Relaxed structures from a DFT study of a Ga vacancy near the interface of SiO2 on GaN(1-100)

They can include metastable forms and reference structures, such as a clean host or a free molecule. Learned potentials proposed many of the starting structures, and made any amorphous part.

A periodic cell (Ga79H4N80O70Si35, net moment 1 μB), relaxed in r2SCAN:
268
Lattice="12.7344 0 0 0 10.3688 0 -0.7418 0.9081 25.2844" pbc="T T T"
N 10.918 5.012 0.413
Ga 1.436 2.806 0.567
N 1.406 4.746 0.641
N 4.583 4.852 0.642
Ga 10.916 7.884 0.644
Ga 1.429 8.026 0.586
N 1.538 10.019 0.551
Ga 7.753 8.033 0.68
N 10.866 9.878 0.736
N 11.242 2.216 0.753
Ga 4.623 2.907 0.825
N 7.748 4.58 0.758
Ga 4.583 8.067 0.799
N 4.682 10.03 0.804
N 7.748 10.026 0.925
Ga 7.883 2.709 1.248
N 12.477 2.096 1.426
Ga 12.463 5.434 1.417
Ga 12.6 0.104 1.499
Ga 9.396 5.377 1.515
Ga 2.974 5.475 1.585
N 9.317 7.351 1.641
N 12.578 7.417 1.564
Ga 3.03 0.287 1.669
N 2.963 2.237 1.655
Ga 6.202 5.427 1.656
N 2.947 7.419 1.658
N 6.183 7.379 1.684
Ga 9.356 0.209 1.795
Ga 6.171 0.282 1.857
N 6.105 2.208 1.87
Ga 12.446 2.83 3.345
N 12.498 4.777 3.308
Ga 9.253 2.763 3.394
N 9.338 4.748 3.398
N 2.962 4.806 3.424
Ga 12.53 7.986 3.412
N 12.538 9.959 3.383
Ga 2.935 2.854 3.479
N 6.14 4.799 3.503
Ga 2.941 8.018 3.488
Ga 6.161 7.99 3.525
Ga 9.337 7.96 3.469
N 2.968 9.979 3.477
Ga 6.105 2.85 3.644
N 6.146 9.939 3.618
N 9.341 9.931 3.572
N 1.298 2.203 4.318
N 10.889 2.175 4.309
Ga 1.337 5.416 4.317
Ga 10.929 5.392 4.316
Ga 1.358 0.246 4.361
Ga 10.967 0.22 4.381
Ga 4.535 5.441 4.398
Ga 7.769 5.402 4.384
N 1.354 7.369 4.399
N 4.534 7.385 4.421
N 7.759 7.353 4.431
N 10.954 7.353 4.374
Ga 4.531 0.241 4.457
Ga 7.745 0.232 4.487
N 4.484 2.194 4.463
N 7.72 2.179 4.494
Ga 1.329 2.83 6.181
Ga 10.9 2.823 6.178
N 1.348 4.783 6.172
N 4.542 4.79 6.237
N 7.748 4.782 6.236
N 10.923 4.775 6.177
Ga 1.361 8.009 6.237
Ga 10.947 7.996 6.219
N 1.36 9.968 6.2
N 10.943 9.956 6.215
Ga 4.522 2.837 6.277
Ga 7.743 2.832 6.29
Ga 4.535 8.011 6.264
Ga 7.747 7.997 6.265
N 7.743 9.947 6.296
N 4.532 9.962 6.273
N 2.91 2.19 7.132
N 12.483 2.186 7.114
Ga 2.932 5.425 7.129
Ga 9.348 5.413 7.145
Ga 12.502 5.416 7.13
Ga 12.518 10.599 7.147
N 6.131 2.19 7.173
N 9.345 2.183 7.172
Ga 6.149 5.421 7.151
N -0.209 7.37 7.192
N 2.938 7.378 7.196
N 6.133 7.37 7.17
N 9.362 7.365 7.153
Ga 2.932 10.604 7.159
Ga 6.132 10.602 7.17
Ga 9.353 10.596 7.157
Ga -0.247 2.828 8.954
Ga 2.934 2.83 8.959
Ga 6.145 2.835 8.998
Ga 9.333 2.827 9.013
N -0.236 4.785 8.976
N 2.937 4.788 8.963
N 6.156 4.787 8.993
N 9.342 4.777 8.99
Ga -0.192 8.008 9.047
Ga 6.129 8.008 9.008
Ga 9.362 8.008 8.984
N -0.217 9.959 8.979
N 2.94 9.963 8.987
N 6.128 9.958 8.99
N 9.343 9.964 8.988
Ga 2.941 8.017 9.053
N 1.342 2.171 9.85
N 4.54 2.179 9.862
N 7.728 2.205 9.946
N 10.922 2.193 9.934
Ga 1.353 5.447 9.901
Ga 4.541 5.433 9.873
Ga 7.758 5.399 9.933
Ga 10.918 5.405 9.946
N 7.755 7.352 9.857
N 10.944 7.36 9.947
Ga 1.363 10.575 9.932
Ga 4.532 10.587 9.909
Ga 7.726 10.617 9.872
Ga 10.935 10.602 9.906
N 4.533 7.383 9.98
N 1.386 7.392 10.075
Ga 1.357 2.862 11.632
Ga 7.765 8.027 11.643
Ga 4.534 2.839 11.662
N 1.346 4.826 11.712
N 4.547 4.796 11.677
N 10.938 9.948 11.721
N 4.516 9.952 11.729
N 7.711 9.972 11.671
Ga 7.702 2.828 11.811
Ga 10.929 2.844 11.774
N 7.778 4.771 11.798
N 10.895 4.791 11.801
Ga 4.561 8.017 11.847
Ga 10.949 7.999 11.771
N 1.371 9.928 11.755
Ga 1.399 8.007 12.014
N 2.931 2.219 12.516
N -0.181 2.142 12.619
N 9.326 2.142 12.639
N 6.24 7.328 12.608
N 9.313 7.419 12.65
Ga 9.314 10.577 12.59
N 6.078 2.133 12.717
Ga -0.226 5.367 12.749
Ga 2.969 5.406 12.654
Ga 6.134 5.371 12.651
Ga -0.215 10.542 12.693
Ga 6.122 10.539 12.662
Ga 2.945 10.607 12.72
Ga 9.333 5.438 12.817
N -0.253 7.321 12.91
N 3.089 7.361 13.111
H 9.356 2.413 13.625
Si 2.881 2.854 14.162
O 2.874 4.441 14.156
O 5.981 4.4 14.181
O 6.084 9.533 14.188
O 9.155 9.773 14.189
H 2.863 10.271 14.196
Si 0.021 2.761 14.251
Si 5.75 2.827 14.327
O -0.192 4.345 14.254
Si 6.365 7.96 14.255
Si 9.212 8.178 14.258
O -0.237 9.618 14.272
Si 12.145 8.076 14.519
O 9.472 5.07 14.603
O 1.493 2.292 14.783
O 4.263 2.343 14.816
O 5.205 7.069 14.947
Si 3.626 7.474 14.895
O 7.822 7.597 14.891
O 10.6 7.755 14.948
O 11.625 1.953 15.078
O 6.675 2.144 15.43
O 3.685 8.913 15.686
O 0.168 7.389 15.761
O 2.852 6.44 15.861
Si 9.351 4.757 16.18
O 7.895 4.149 16.493
Si 11.37 2.352 16.622
O 10.401 3.613 16.637
Si 7.271 2.715 16.817
O 8.265 1.514 17.167
O 0.055 2.766 17.262
O 9.551 5.928 17.282
Si 3.902 9.173 17.291
Si 0.103 7.595 17.383
O 10.788 1.105 17.467
Si 2.791 6.42 17.495
O 0.404 9.175 17.581
O 2.803 10.309 17.657
O 1.249 6.597 17.949
O 3.631 7.721 17.975
O 5.298 9.631 18.005
O 6.287 2.968 18.054
Si 9.367 1.138 18.247
O 3.431 5.107 18.182
O 11.486 7.287 18.189
Si 1.44 10.011 18.484
Si 10.117 6.564 18.656
Si 0.436 2.538 18.815
O 9.047 10.082 18.859
O 0.812 0.993 19.059
O 1.645 3.495 19.153
O 8.995 7.572 19.229
O 9.398 2.3 19.381
O 4.143 2.783 19.357
Si 3.12 4.022 19.356
Si 5.732 2.565 19.507
Si 5.642 9.854 19.605
O 11.946 2.983 19.749
O 1.833 9.034 19.687
O 6.053 1.028 19.837
O 10.433 5.598 19.942
Si 8.577 8.963 19.908
O 6.955 9.006 20.073
Si 10.61 2.445 20.455
O 4.322 9.553 20.522
O 6.371 3.439 20.718
O 3.199 4.639 20.838
O 3.33 7.196 20.825
Si 2.932 8.744 20.813
O 10.929 0.951 20.952
O 8.181 5.312 21.199
O 5.518 5.854 21.26
O 9.408 9.205 21.301
Si 9.791 5.122 21.369
Si 3.912 5.892 21.524
O 10.147 3.534 21.558
Si 6.7 4.778 21.561
O 12.053 9.009 21.791
Si 10.741 9.98 21.837
O 2.091 9.041 22.152
O 10.371 5.877 22.706
Si 0.613 9.25 22.777
O 3.487 5.84 23.097
O 0.445 10.853 23.067
O 6.674 4.581 23.18
O 10.68 10.611 23.335
O 2.762 0.898 23.802
O 5.596 0.905 23.905
O 8.377 0.896 23.881
O 8.243 6.544 23.924
Si 9.862 6.585 24.108
O 0.536 8.394 24.145
Si 1.214 1.275 24.208
O 5.67 6.743 24.183
O 10.269 8.144 24.219
O 0.921 2.843 24.286
Si 6.923 5.739 24.29
Si 9.905 1.083 24.417
Si 4.071 6.624 24.374
H 7.037 8.801 24.445
Si 4.132 1.363 24.497
O 3.544 8.122 24.508
Si 7.005 1.328 24.625
O 4.134 2.957 24.555
O 10.614 2.593 24.712
O 7.259 2.87 24.908
H 0.688 6.016 24.966

A periodic cell (Ga79H4N80O70Si35, charge +1, net moment 2 μB), relaxed in r2SCAN:
268
Lattice="12.7344 0 0 0 10.3688 0 -0.7418 0.9081 25.2844" pbc="T T T"
N 10.906 4.964 0.425
Ga 1.441 2.843 0.622
N 4.583 4.867 0.618
Ga 1.417 8.059 0.592
N 10.85 9.916 0.611
N 1.47 10.047 0.578
N 7.729 4.645 0.667
N 1.411 4.781 0.65
Ga 10.949 7.916 0.704
Ga 7.731 8.032 0.684
Ga 4.597 2.913 0.781
Ga 4.555 8.085 0.796
N 4.626 10.039 0.802
Ga 7.715 2.739 0.883
N 7.701 10 0.863
Ga 12.533 0.224 1.48
Ga 12.524 5.446 1.496
Ga 9.327 5.401 1.557
Ga 2.986 5.505 1.595
Ga 6.173 5.451 1.645
N 9.338 7.359 1.641
N 12.576 7.409 1.602
Ga 9.345 0.187 1.704
Ga 2.991 0.303 1.678
N -0.01 2.134 1.7
N 2.99 2.257 1.664
N 2.93 7.444 1.671
N 6.166 7.393 1.676
Ga 6.153 0.288 1.816
N 6.117 2.231 1.805
N 9.209 2.09 1.879
N 2.978 4.83 3.426
N 9.356 4.812 3.42
N 12.514 4.816 3.357
Ga 12.547 8.031 3.446
N 12.528 9.991 3.365
Ga 2.976 2.875 3.494
Ga 12.518 2.871 3.477
N 6.163 4.822 3.48
Ga 2.951 8.049 3.503
Ga 6.164 8.024 3.521
Ga 9.353 7.994 3.493
N 9.36 9.946 3.518
N 2.971 10.007 3.485
Ga 6.157 2.873 3.591
Ga 9.383 2.881 3.593
N 6.159 9.975 3.588
Ga 10.969 0.244 4.385
Ga 1.361 0.267 4.372
N 1.375 2.225 4.388
N 4.547 2.223 4.442
N 10.971 2.206 4.428
Ga 7.764 5.447 4.4
Ga 1.372 5.453 4.354
Ga 4.556 5.462 4.4
Ga 10.955 5.453 4.362
N 1.369 7.401 4.417
N 4.548 7.408 4.417
N 7.763 7.388 4.423
N 10.967 7.395 4.394
Ga 7.775 0.246 4.453
Ga 4.548 0.267 4.452
N 7.772 2.208 4.454
Ga 1.375 2.853 6.238
N 1.371 4.807 6.193
N 4.565 4.811 6.23
N 7.767 4.802 6.23
N 10.944 4.803 6.2
Ga 10.963 8.029 6.249
N 1.373 9.99 6.207
N 10.957 9.982 6.22
Ga 10.95 2.849 6.266
Ga 4.559 2.857 6.27
Ga 7.768 2.851 6.291
Ga 1.38 8.035 6.261
Ga 4.552 8.034 6.269
Ga 7.761 8.027 6.27
N 4.552 9.984 6.263
N 7.765 9.979 6.27
N 2.962 2.207 7.145
Ga 2.96 5.447 7.145
N -0.204 2.204 7.162
N 6.164 2.207 7.162
N 9.361 2.206 7.186
Ga -0.209 5.442 7.157
Ga 6.167 5.442 7.156
Ga 9.362 5.437 7.162
N -0.192 7.393 7.206
N 2.961 7.398 7.201
N 6.152 7.392 7.167
N 9.371 7.388 7.156
Ga -0.199 10.618 7.166
Ga 2.955 10.621 7.165
Ga 6.154 10.619 7.165
Ga 9.368 10.618 7.165
Ga -0.217 2.843 8.996
Ga 2.967 2.844 8.976
Ga 6.168 2.848 8.999
Ga 9.348 2.843 9.034
N -0.216 4.799 8.991
N 2.958 4.802 8.97
N 6.172 4.8 8.987
N 9.358 4.792 8.995
Ga 6.145 8.025 9.013
Ga 9.376 8.025 8.996
N -0.2 9.972 8.992
N 2.959 9.977 8.989
N 6.149 9.974 8.982
N 9.359 9.98 8.99
Ga -0.174 8.024 9.068
Ga 2.96 8.032 9.066
N 1.377 2.181 9.864
N 4.57 2.189 9.866
N 10.939 2.205 9.946
Ga 4.562 5.446 9.88
Ga 7.77 5.413 9.935
Ga 1.374 5.46 9.916
N 7.768 7.365 9.859
Ga 1.384 10.585 9.946
Ga 4.554 10.598 9.914
Ga 7.742 10.629 9.88
Ga 10.951 10.614 9.919
N 7.745 2.216 9.951
Ga 10.935 5.418 9.956
N 4.554 7.396 9.982
N 10.957 7.372 9.952
N 1.405 7.404 10.082
Ga 1.383 2.868 11.646
Ga 7.775 8.037 11.649
Ga 4.556 2.846 11.669
N 1.361 4.83 11.721
N 4.564 4.804 11.678
N 4.534 9.96 11.73
N 7.726 9.982 11.676
N 10.952 9.954 11.73
Ga 7.717 2.836 11.818
Ga 10.947 2.849 11.79
N 7.784 4.777 11.786
N 10.91 4.796 11.803
Ga 10.961 8.005 11.78
N 1.389 9.932 11.766
Ga 4.576 8.026 11.854
Ga 1.415 8.012 12.028
N 2.956 2.226 12.527
N -0.156 2.143 12.62
N 9.341 2.149 12.648
N 6.252 7.335 12.612
Ga 9.329 10.584 12.602
N 6.095 2.14 12.72
Ga 2.986 5.412 12.655
Ga 6.15 5.38 12.654
N 9.322 7.42 12.65
Ga -0.199 10.542 12.706
Ga 6.137 10.546 12.672
Ga 2.965 10.614 12.729
Ga -0.213 5.364 12.761
Ga 9.338 5.439 12.798
N -0.241 7.316 12.912
N 3.101 7.364 13.114
H 9.363 2.431 13.631
Si 2.904 2.866 14.171
O 6.001 4.41 14.183
O 2.891 4.452 14.158
O 6.093 9.536 14.195
O 9.169 9.771 14.197
H 2.892 10.277 14.204
Si 0.045 2.753 14.255
Si 5.768 2.838 14.328
O -0.205 4.332 14.264
Si 6.373 7.963 14.262
Si 9.219 8.175 14.261
O -0.221 9.603 14.278
Si 12.152 8.063 14.523
O 9.408 4.991 14.562
O 1.519 2.307 14.798
O 4.285 2.357 14.827
Si 3.631 7.464 14.898
O 7.831 7.595 14.896
O 10.605 7.737 14.944
O 5.212 7.07 14.951
O 11.68 1.887 15.062
O 6.695 2.147 15.422
O 3.677 8.902 15.689
O 0.164 7.362 15.765
O 2.856 6.43 15.864
Si 9.323 4.674 16.133
O 10.305 3.463 16.546
Si 11.341 2.263 16.591
O 7.862 4.143 16.556
Si 7.243 2.694 16.837
O 8.203 1.464 17.189
O 9.663 5.841 17.193
O -0.036 2.752 17.305
Si 3.891 9.155 17.291
O 10.756 0.999 17.404
Si 0.094 7.572 17.384
Si 2.785 6.403 17.496
O 0.393 9.152 17.575
O 2.793 10.29 17.662
O 1.242 6.576 17.952
O 3.624 7.704 17.984
O 5.289 9.622 17.995
O 6.235 2.935 18.061
Si 9.347 1.046 18.2
O 3.412 5.083 18.187
O 11.478 7.277 18.207
Si 1.429 9.984 18.478
Si 10.115 6.498 18.585
Si 0.399 2.501 18.837
O 9.047 9.98 18.799
O 0.792 0.96 19.056
O 1.605 3.474 19.145
O 8.9 7.445 19.074
O 9.411 2.188 19.354
O 4.105 2.763 19.396
Si 3.08 4.002 19.358
Si 5.696 2.535 19.519
Si 5.631 9.83 19.591
O 1.814 9.014 19.689
O 11.937 2.88 19.841
Si 8.545 8.832 19.793
O 6.041 1.002 19.852
O 10.404 5.539 19.894
O 6.94 8.953 20.032
Si 10.568 2.343 20.472
O 4.318 9.529 20.516
O 6.34 3.415 20.734
O 3.131 4.64 20.836
Si 2.91 8.766 20.824
O 3.258 7.209 20.89
O 10.822 0.872 21.07
O 8.138 5.308 21.155
O 5.46 5.844 21.21
O 9.454 8.959 21.155
Si 9.736 5.044 21.288
O 10.045 3.461 21.523
Si 6.651 4.785 21.525
Si 3.86 5.883 21.517
O -0.625 8.938 21.727
Si 10.718 9.784 21.75
O 2.089 9.16 22.156
O 10.351 5.762 22.656
Si 0.6 9.279 22.775
O 3.478 5.815 23.105
O 0.285 10.861 23.114
O 6.648 4.69 23.159
O 10.485 10.125 23.318
O 8.197 11.002 23.746
O 2.626 0.93 23.82
O 8.258 6.619 23.866
O 5.437 11.12 23.861
Si 9.85 6.452 24.025
O 5.627 6.867 24.119
O 0.54 8.425 24.148
Si 1.085 1.302 24.232
Si 6.883 5.882 24.215
Si 9.742 11.212 24.196
O 10.299 2.381 24.257
O 0.783 2.869 24.33
Si 4.034 6.657 24.351
O 10.464 7.874 24.42
Si 6.878 1.188 24.506
Si 4.031 1.333 24.476
O 4.108 2.929 24.527
O 3.467 8.135 24.513
H 7.097 8.725 24.466
O 7.086 2.752 24.626
H 0.685 6.058 24.979

A periodic cell (Ga79H4N80O70Si35, charge -1, net moment 2 μB), relaxed in r2SCAN:
268
Lattice="12.7344 0 0 0 10.3688 0 -0.7418 0.9081 25.2844" pbc="T T T"
N 10.902 4.866 0.482
N 1.449 10.103 0.471
Ga 1.493 2.874 0.596
N 1.423 4.805 0.64
N 4.583 4.873 0.613
Ga 1.354 8.115 0.607
N 10.751 9.754 0.643
N 7.709 4.621 0.693
Ga 7.764 8.036 0.692
Ga 12.343 0.547 0.769
Ga 4.636 2.906 0.792
Ga 10.93 7.86 0.755
Ga 4.55 8.104 0.792
N 4.612 10.055 0.785
N 7.715 10.002 0.859
Ga 7.811 2.708 0.978
Ga 12.513 5.412 1.508
Ga 2.937 0.321 1.647
N 0.005 2.189 1.638
Ga 9.332 5.33 1.585
Ga 6.181 5.45 1.647
Ga 2.981 5.53 1.585
N 12.58 7.37 1.629
Ga 9.368 0.225 1.734
N 3.013 2.272 1.662
N 9.311 7.281 1.675
N 6.164 7.398 1.668
N 2.914 7.474 1.653
Ga 6.161 0.289 1.801
N 9.364 2.111 1.821
N 6.131 2.227 1.825
Ga 12.514 2.808 3.442
N 2.979 4.836 3.421
N 12.519 4.775 3.373
Ga 12.543 8.078 3.444
Ga 9.388 2.81 3.541
Ga 2.972 2.874 3.488
N 6.159 4.818 3.491
N 9.348 4.768 3.457
Ga 6.167 8.021 3.512
Ga 9.353 7.975 3.493
Ga 2.938 8.057 3.491
N 9.351 9.92 3.548
N 2.964 10.013 3.467
N 12.53 9.98 3.463
Ga 6.166 2.861 3.601
N 6.156 9.969 3.586
Ga 1.361 5.444 4.342
Ga 7.78 0.242 4.449
Ga 10.99 0.216 4.378
Ga 1.331 0.256 4.356
Ga 4.539 0.267 4.428
N 1.384 2.223 4.397
N 10.977 2.183 4.445
Ga 7.773 5.429 4.399
Ga 10.956 5.423 4.354
Ga 4.553 5.463 4.39
N 1.374 7.388 4.424
N 4.544 7.41 4.415
N 7.753 7.373 4.438
N 10.966 7.364 4.406
N 4.543 2.223 4.453
N 7.767 2.198 4.487
Ga 1.378 2.845 6.224
N 1.377 4.803 6.204
N 4.566 4.812 6.237
N 7.769 4.797 6.25
N 10.951 4.792 6.219
Ga 1.383 8.037 6.248
Ga 10.966 8.023 6.234
N 1.394 9.989 6.235
Ga 7.774 2.843 6.288
Ga 10.956 2.834 6.252
Ga 4.562 2.856 6.266
Ga 4.552 8.035 6.256
Ga 7.763 8.023 6.263
N 4.555 9.986 6.261
N 7.763 9.973 6.286
N 10.948 9.971 6.259
Ga 2.961 5.447 7.139
Ga 6.17 5.443 7.147
N -0.197 2.199 7.178
N 2.968 2.21 7.16
N 6.164 2.209 7.18
N 9.367 2.203 7.205
Ga -0.203 5.438 7.152
Ga 9.37 5.432 7.155
N -0.185 7.388 7.215
N 2.966 7.398 7.211
N 6.149 7.393 7.175
N 9.372 7.382 7.168
Ga -0.194 10.609 7.157
Ga 2.962 10.623 7.163
Ga 6.156 10.621 7.157
Ga 9.37 10.614 7.166
Ga -0.205 2.842 8.994
Ga 2.977 2.849 8.974
Ga 9.364 2.844 9.032
Ga 6.178 2.853 8.996
N -0.206 4.8 9.008
N 2.966 4.807 8.982
N 6.179 4.806 8.992
N 9.37 4.795 9.008
Ga 6.151 8.031 9.005
Ga 9.383 8.028 8.989
N -0.189 9.974 9.008
N 2.974 9.982 9.004
N 6.155 9.98 8.991
N 9.365 9.983 9.011
Ga -0.167 8.026 9.058
Ga 2.968 8.037 9.058
N 1.391 2.185 9.881
N 4.581 2.197 9.88
Ga 7.778 5.421 9.923
Ga 1.382 5.462 9.919
Ga 4.572 5.454 9.873
N 7.773 7.373 9.866
Ga 1.395 10.587 9.945
Ga 4.564 10.606 9.915
Ga 7.749 10.636 9.878
Ga 10.964 10.618 9.92
N 7.757 2.223 9.96
N 10.954 2.21 9.969
Ga 10.944 5.42 9.96
N 4.561 7.404 9.992
N 10.965 7.375 9.962
N 1.415 7.406 10.093
Ga 7.785 8.052 11.644
Ga 1.407 2.872 11.654
Ga 4.58 2.86 11.67
N 1.375 4.834 11.738
N 4.583 4.816 11.68
N 4.548 9.973 11.742
N 7.737 9.996 11.686
N 10.971 9.964 11.745
Ga 7.742 2.848 11.81
Ga 10.972 2.852 11.806
N 7.795 4.79 11.781
N 10.918 4.801 11.826
Ga 4.588 8.038 11.85
Ga 10.971 8.014 11.777
N 1.407 9.939 11.777
Ga 1.422 8.017 12.019
N 2.985 2.241 12.546
Ga 3.005 5.423 12.646
Ga 6.167 5.398 12.647
N 6.266 7.354 12.622
Ga 9.343 10.595 12.601
N -0.121 2.149 12.65
N 6.124 2.156 12.727
N 9.36 2.161 12.666
N 9.331 7.44 12.655
Ga -0.179 10.544 12.72
Ga 2.98 10.625 12.736
Ga 6.151 10.561 12.674
Ga -0.201 5.361 12.772
Ga 9.335 5.459 12.792
N -0.232 7.313 12.916
N 3.115 7.37 13.119
H 9.367 2.432 13.653
Si 2.964 2.89 14.181
O 6.033 4.435 14.184
O 2.955 4.476 14.162
O 6.097 9.557 14.205
O 9.192 9.79 14.204
H 2.898 10.31 14.216
Si 0.104 2.756 14.283
Si 5.82 2.861 14.327
O -0.205 4.327 14.287
Si 6.383 7.985 14.268
Si 9.231 8.192 14.264
O -0.188 9.587 14.288
Si 12.164 8.052 14.523
O 9.269 5.113 14.58
O 1.586 2.358 14.842
O 4.342 2.376 14.842
Si 3.643 7.459 14.891
O 7.839 7.638 14.913
O 5.229 7.084 14.961
O 10.614 7.749 14.953
O 11.834 1.82 15.12
O 6.776 2.204 15.423
O 3.674 8.901 15.675
O 0.164 7.318 15.756
O 2.877 6.428 15.871
Si 9.252 4.654 16.113
O 10.078 3.272 16.207
Si 11.231 2.233 16.546
O 7.798 4.219 16.675
Si 7.191 2.744 16.89
O 9.823 5.66 17.237
O 10.648 0.919 17.27
Si 3.893 9.165 17.273
O 8.083 1.501 17.354
Si 0.106 7.545 17.374
O -0.379 2.937 17.458
Si 2.801 6.403 17.503
O 0.426 9.122 17.532
O 2.803 10.315 17.622
O 6.076 2.961 18.024
O 1.253 6.555 17.952
O 3.611 7.725 17.98
O 5.294 9.623 17.968
Si 9.335 1.044 18.21
O 3.439 5.093 18.203
O 11.493 7.272 18.21
Si 1.426 10.012 18.419
Si 10.149 6.457 18.597
O 9.053 9.991 18.839
O 0.721 0.999 18.865
Si 0.317 2.552 18.864
O 1.585 3.487 19.01
O 8.9 7.427 18.958
O 9.591 2.229 19.282
Si 3.038 4.013 19.362
Si 5.647 2.541 19.52
O 4.048 2.762 19.478
Si 5.638 9.825 19.569
O 1.814 9.11 19.677
O 6.028 1.005 19.817
Si 8.554 8.783 19.762
O 10.415 5.568 19.949
O 6.944 8.932 19.987
O 12.054 2.822 20.092
O 4.325 9.522 20.49
Si 10.595 2.32 20.552
O 6.356 3.417 20.695
O 3.02 4.67 20.83
O 3.246 7.213 20.814
Si 2.904 8.775 20.803
O 10.708 0.82 21.105
O 8.119 5.334 21.134
O 9.467 8.842 21.114
O 5.409 5.801 21.162
Si 9.714 5.045 21.33
O 9.974 3.452 21.517
Si 6.635 4.788 21.513
Si 3.814 5.892 21.499
O -0.625 8.937 21.708
Si 10.678 9.716 21.778
O 2.085 9.111 22.141
O 10.341 5.72 22.698
Si 0.596 9.294 22.763
O 0.334 10.898 23.019
O 6.631 4.685 23.13
O 3.459 5.86 23.085
O 10.401 9.989 23.329
O 2.692 0.916 23.733
O 8.276 11.212 23.737
O 8.27 6.546 23.9
O 5.481 11.136 23.853
Si 1.157 1.328 24.146
Si 9.862 6.382 24.107
O 5.64 6.835 24.106
O 0.532 8.473 24.147
Si 6.883 5.832 24.246
Si 9.835 11.191 24.234
O 0.928 2.908 24.288
O 10.818 2.078 24.37
Si 4.046 6.663 24.355
Si 6.916 1.241 24.522
Si 4.063 1.339 24.459
O 4.088 2.936 24.518
O 10.487 7.801 24.469
O 3.496 8.147 24.502
H 7.147 8.721 24.469
O 6.968 2.811 24.668
H 0.682 6.109 24.98
